Q: What does PBEsol (partly with r2SCAN force constants) + T-matrix and Boltzmann transport give for As on O's site in wurtzite ZnO (P63mc) (neutral, 1 unpaired electron, 1e20 defects/cm³, averaged over directions) (remark: the same calculation in r2SCAN missed its lab check; leaves out scattering by the defect's spin or reorientation; sensitive to a small gap between the defect's levels)?
A: The κ_L (300 K, defect mass perturbation only) is 40.8 W m-1 K-1 and the κ_L (300 K, defect IFC perturbation only) is 24.9 W m-1 K-1.

Q: What does r²SCAN give for C-site Sc in 4H-carborundum (4H phase, off-center Sc_C(h) in the +1 charge state, akin to a vacancy-interstitial complex)?
A: The Sc–C distance (3rd to 4th nearest C among the neighbors of Sc and of its initial site) is 2.46 Å, the Sc–C stretching force constant for the 3rd to 4th nearest C among the neighbors of Sc and of its initial site is 2.3 eV/Å², the interatomic distance between Sc and the 4th through 5th closest of the silicon atoms adjacent to it or to its unrelaxed position is 2.48 Å, the radial force constant for the 4th to 5th shortest Sc–Si contacts (counting Si atoms neighbouring Sc or its unrelaxed site) is 8.0 eV/Å², the interatomic distance between Sc and the 6th nearest of the silicon atoms neighboring it or its starting position is 3.04 Å and the k_stretch(Sc–Si) for the 6th closest Si to Sc among those adjacent to it or to its initial site is 0.4 eV/Å².

Task: estimate the r2SCAN+rVV10 result for polar orthorhombic (Pca21) ZrO2 with Nd on 6.25% of the cation sites and compensating vacancies on 1.56% of the O sites (σ = 0, Zr30Nd2O63 SQS (one configuration), lowest path found for P reversal of 32 f.u., no constraint on the path) (remark: 4f levels left out).
Answer: V_TS per cation 34.51 Å3 and calculated band gap E_g (at the transition state) 4.01 eV

Task: estimate the r²SCAN result for wurtzite AlN alloyed with La at 16.7% of the cation sites (zero stress, one Al40La8N48 special quasirandom structure (SQS)) (remark: the same calculation in r2SCAN+rVV10 missed its lab check).
Answer: electronic dielectric constant in the basal plane 5.10 and ε_zz^∞ (z ∥ c) 5.22

Q: What does HSE06 + one-dimensional multiphonon theory give for As on a lattice site adjacent to Se on a lattice site in diamond cubic elemental silicon (spin magnetic moments of 0 and 1 μB in charge states +1 and 0, respectively) (remark: from an extrapolated curve; other routes probably dominate; such values missed their lab check badly, and real capture can be far faster)?
A: The σ_n(T = 300 K) for direct multiphonon capture of an electron at a defect of charge +1 is 1.7e-14 cm², the σ_n(T = 150 K) for direct multiphonon capture of an electron at a defect of charge +1 is 1.2e-14 cm², the σ_n(T = 450 K) for direct multiphonon capture of an electron at a defect of charge +1 is 1.9e-14 cm², the direct multiphonon rate coefficient for electron capture at T = 300 K into the defect with initial charge q = +1 is 3.4e-07 cm³/s and the local Arrhenius activation energy of the electron-capture cross-section σ_n at about 300 K, trap charge +1 before capture is 0.01 eV.

Q: What does rev-vdW-DF2//r2SCAN+rVV10 give for the removal of one surface atom as SiF4(g) on Si0.5Ge0.5(100)-(2×1), with one H on each dimer atom, after adsorbing 3.3 HF per nm² (1.23 nm² surface cell) (remark: not checked against measurements; a rebuilt layer, which a real surface needn't reach; an upper bound; one random arrangement of the alloy)?
A: The lowest removal energy found among the sites, with any ligands supplied by the surface is 1.37 eV.

Task: estimate the HSE06 result for wz-AlN:Mg,Ge with 16.7% Mg and 16.7% Ge as percentages of all cation sites (unstressed single-domain crystal, disorder represented by a single Al32Mg8Ge8N48 quasirandom cell) (remark: the same calculation in r2SCAN+rVV10 missed its lab check).
Answer: d33 5.2 pm/V, d31 -2.2 pm/V, d15 -3.0 pm/V and effective piezoelectric coefficient d33,f of a clamped film along c 3.92 pm/V

Q: What does PBE0-D3(BJ)//ωB97X-D3(BJ) give for the gas-phase ion-pair formation e⁻ + AlF3(py) → AlF3⁻ + pyridine⁺ + e⁻ (py: pyridine) (remark: not checked against measurements)?
A: The reaction threshold energy from thermochemistry at 0 K is 9.74 eV.

Q: What does HSE06+rVV10 on r2SCAN+rVV10 geometries give for one Mg atom on defect-free freestanding single-layer 1T-ZrS2 (remark: not checked against measurements; may not be converged)?
A: The E_b for penetration through the sheet, from the landing site is 3.58 eV.

Task: estimate the LDA on r2SCAN+rVV10 geometries result for a free-standing (101) slab of tetragonal (P42/nmc) HfO2 with 5 cation layers (top and bottom surfaces each with 6 H2O added per 45 Å², Miller indices of the 3.6 × 3.6 × 5.2 Å cell) (remark: not checked against measurements).
Answer: total energy referenced to the bulk monoclinic (P21/c) crystal and isolated H2O molecules at T = 0 K -296.4 meV per cation and E(parent bulk) − E(monoclinic P21/c bulk) 114.6 meV per cation

Task: estimate the LAK result for ScPd (Pm-3m) (remark: not checked against measurements).
Answer: total Fermi surface area, summed over both spins 39.0 Å⁻², average carrier speed at the Fermi level 7.51 ×10⁵ m/s and DOS at E_F 0.589 states/(eV atom)

Q: What does r2SCAN+rVV10 with HSE06 band edges give for Ga-site Si in cubic gallium(III) antimonide (remark: this method missed its lab check)?
A: The highest stable charge state is 1 e and the lowest thermodynamically stable charge state is 0.00 e.

Q: What does transition-state theory on rev-vdW-DF2//r2SCAN+rVV10 give for the reaction Mo(MeCp)(CO)2(NO) → Mo(MeCp)(CO)(NO)* + CO (Mo(MeCp)(CO)2(NO) = dicarbonyl(methylcyclopentadienyl)(nitrosyl)molybdenum) at a full inhibitor layer of (dimethylamino)trimethylsilane (bound by SiMe3(NMe2) + H* → SiC3H9* + C2H7N; 2.7 per nm²), less one molecule per cell, on amorphous Al2O3 with 7.2 OH per nm² (1.11 nm² cell, gas at 10 Pa) (remark: not checked against measurements; one patch of a glass that a learned potential made; the slab has a lower form; with estimated vibrations)?
A: The Arrhenius activation energy for product desorption into the gas phase at 250 °C is 0.25 eV and the decadic logarithm of the rate constant for release of the gaseous product from the surface in s⁻¹ at 250 °C is 11.4.

Q: What does rev-vdW-DF2 give for the reaction Me-amd* + HI* → HMe-amd* + I* on Ru(0001) (HMe-amd: N,N'-dimethylacetamidine, Me-amd: N,N'-dimethylacetamidinate) (remark: not checked against measurements)?
A: The reaction energy for separately adsorbed reactants and products is -2.07 eV.

Task: estimate the scalar-relativistic r2SCAN result for the isolated neutral B–Kr diatomic system (most stable electronic state found, E = 0 for the dissociated atoms) (remark: not checked against measurements).
Answer: interaction energy at a separation of 0.4 Å 787.3 eV, interaction energy at a separation of 0.45 Å 571.7 eV, interaction energy at a separation of 0.5 Å 424.5 eV, interaction energy at a separation of 0.6 Å 250.3 eV, interaction energy at a separation of 0.7 Å 158.8 eV and interaction energy at a separation of 0.8 Å 104.5 eV

Task: estimate the transition-state theory on optB88-vdW//r2SCAN+rVV10 (no better than guessing on published processes) result for the initial uptake of (1-ethyl-1,4-cyclohexadiene)(ethylbenzene)ruthenium after the inhibitor aniline (100 Pa; a layer with a one-molecule gap in each cell wherever it stays) on clean Ru(0001) vs. methylated amorphous SiO2 as a proxy for SiOCH, with Si-CH3 and OH densities of 2.8 and 1.4 nm⁻² (partial pressure of the precursor: 10 Pa) (remark: r2SCAN+rVV10 missed its lab check on sticking probabilities; first steps on ideal surfaces, not a film's selectivity; one patch of a glass that a learned potential made; the limits are for a further step that takes 1 s or no time; the slab may have a lower form; this approach missed its lab check on selectivity; uptake on Ru(0001) may be too high; uptake on SiOCH is rough).
Answer: lower estimate of log10 of the relative uptake rate, Ru(0001) vs. SiOCH, at T = 150 °C 8.7, lower estimate of log10 of the relative uptake rate, Ru(0001) vs. SiOCH, at T = 250 °C 8.3, lower estimate of log10 of the relative uptake rate, Ru(0001) vs. SiOCH, at T = 350 °C 7.9, upper bound on log10 of the uptake-rate ratio, Ru(0001) to SiOCH, at 150 °C 10.7, upper bound on log10 of the uptake-rate ratio, Ru(0001) to SiOCH, at 250 °C 12.4 and upper bound on log10 of the uptake-rate ratio, Ru(0001) to SiOCH, at 350 °C 12.8

Task: estimate the r2SCAN+rVV10 result for the reaction Ru(tmm)(CO)3 → Ru(tmm)(CO)2* + CO* (Ru(tmm)(CO)3 = tricarbonyl(trimethylenemethane)ruthenium) at a full inhibitor layer of pyridine (bound by pyridine → C5H4N* + ½ H2; 4.5 per nm²) on TiN(100) (clean surface) (1.78 nm² supercell) (remark: an unconfirmed saddle; its electronic state is in doubt).
Answer: Bader net atomic charge of the reacting Ti at the saddle point 1.86 e, Bader net atomic charge of the reacting Ru at the saddle point 0.83 e and Bader net atomic charge of the reacting C at the saddle point 1.19 e

Q: What does r2SCAN+rVV10 on rev-vdW-DF2 geometries give for an ordered monolayer of the thiol C2H6S (R-SH → RS* + ½ H2, R = ethyl) on pristine (111) facet of Au (molecules packed at 4.58 per nm², 1 to a cell) (remark: this kind of calculation missed its lab check; without the metal adatoms that real thiolates bind; such changes were mostly too negative; without the herringbone reconstruction)?
A: The work-function modification Δϕ due to the coating is -1.40 eV.

Q: What does r2SCAN+rVV10//rev-vdW-DF2 give for *SiClF2 → *SiClF + *F on TaSi2(10-12) (Si-terminated) (remark: the same calculation in rev-vdW-DF2 missed its lab check; the top lies below the separated reactants or products)?
A: The forward barrier E_a,fwd, referenced to the adsorbed reactant is 0.23 eV.

Task: estimate the LAK on r2SCAN geometries result for an H atom (neighbours In at 1.77 Å (which has 4 O); nearest O at 2.59 and 2.68 Å) at an O vacancy holding one H (charge -1; as H on metal; the missing O was bonded to 2 In and 1 Ga; nearest metals In at 2.0 Å, In at 2.3 Å, Ga at 2.4 Å, Ga at 3.0 Å and Zn at 3.5 Å) in amorphous indium gallium zinc oxide with an atomic ratio of In:Ga:Zn = 3:1:2 (remark: such values missed their lab check, which had only other elements; a learned potential made the glass; metals trap two of the electrons, and in HSE06 such forms are almost never as stable as charge +1).
Answer: C_Q (e²qQ/h) of ²H 0.059 MHz and EFG tensor asymmetry 0.20

Task: estimate the r2SCAN+rVV10 result for a C atom (in C2F3O2; bonded to 2 O and C) of the adsorbed product of the step OH* + CF3COOH → O2CCF3* + H2O on α-cristobalite SiO2(101) with 4.9 Q³ silanols/nm² (at a coverage of 0.61/nm²) (remark: the product may have lower forms).
Answer: d_min(C–O) 1.20 Å, largest bond length d(C–O) 1.32 Å, C-C bond distance 1.55 Å and height relative to the topmost heavy atom of the surface before adsorption 1.1 Å

Q: What does r²SCAN give for P-site Sb in cubic indium monophosphide (F-43m) (neutral charge state)?
A: The interatomic separation r(Sb-In) for the 4 In atoms closest to Sb is 2.76 Å and the stretching force constant between antimony and each of its 4 nearest indium atoms is 6.0 eV/Å².

Task: estimate the r²SCAN result for an In atom (bonded to 5 O and 1 H; to 5 O without the defect; 1.90 Å from the defect) at an O vacancy holding one H (charge +1; as H on metal; the missing O was bonded to 1 In and 2 Ga; nearest metals Ga at 1.9 Å, In at 2.0 Å, Ga at 2.9 Å, In at 3.1 Å and Zn at 3.3 Å) in amorphous indium gallium zinc oxide with an atomic ratio of In:Ga:Zn = 1:2:1 (remark: such values missed their lab check, which had only other elements; a learned potential made the glass; includes a lasting rearrangement of the glass).
Answer: indium-115 quadrupolar coupling C_Q 299 MHz and EFG tensor asymmetry 0.30

Task: estimate the harmonic transition-state theory on r2SCAN+rVV10//rev-vdW-DF2 result for the reaction RhO(EtCp)* → RhO* + (EtCp)* on Rh(211) (remark: the same calculation in rev-vdW-DF2 missed its lab check on barriers; a bond is so stretched that an adsorbate may be little more than its pieces; the saddle has no imaginary mode on a rigid slab; the barrier may be far too high, as the path may not begin at the reactant's lowest pose; the slab's lower magnetic state isn't used).
Answer: log10 k_fwd (s⁻¹) at 200 °C 9.5, log10 k_fwd (s⁻¹) at 300 °C 10.1 and log10 k_fwd (s⁻¹) at 400 °C 10.5